compound & case & method & remark & E$_F$ − E$_V$ [eV] & doping-induced increase in optical bandgap [eV] & m*$_e$,opt [mₑ] & bare plasma frequency ω$_p$ [eV] \\
\hline
InN:Si (P6₃mc) with [Si] = 4.5×10²⁰ cm⁻³ (1.39% of In sites) & periodically repeated neutral dopants, lattice constants fixed at the undoped r2SCAN values, no SOC & r2SCAN meta-GGA & the same calculation in HSE06 missed its lab check & 1.312 & 1.347 & 0.336 & 1.35 \\